Calculated properties

* Nb on W's site beside F on Se's site in free-standing monolayer 2H-WSe2: rev-vdW-DF2 (remark: a lower bound, as the guest's own compounds aren't counted; not checked against measurements) formation energy in the neutral charge state (W-rich, bcc Nb and F2 gas as the Nb and F reservoirs) -3.50 eV, formation energy in the neutral charge state (Se-rich, bcc Nb and F2 gas as the Nb and F reservoirs) -4.25 eV
* I_ad on free-standing ML 2H-MoTe2: r2SCAN+rVV10 (remark: not checked against measurements) E^f[X^0] with μ_I fixed at bulk elemental I 0.54 eV
* Lu on W's site in free-standing monolayer 2H-WS2: DFT-HSE06 (remark: a lower bound, as the guest's own compounds aren't counted; not checked against measurements) E_form (neutral, W-rich, hcp Lu reservoir) 0.96 eV, E_form (neutral, S-rich, hcp Lu reservoir) -1.78 eV
* Sb_B–H_ad complex in free-standing monolayer h-BN: DFT-HSE06 (remark: depends on the cell's size; not checked against measurements) formation energy when neutral (from solid Sb, H2 gas and α-B) 5.17 eV
* Si adatom defect on a suspended 1T-HfS2 monolayer: rev-vdW-DF2 (remark: depends on the cell's size; a carrier spreads over the cell; not checked against measurements) formation energy when neutral (from diamond-structure Si) 1.90 eV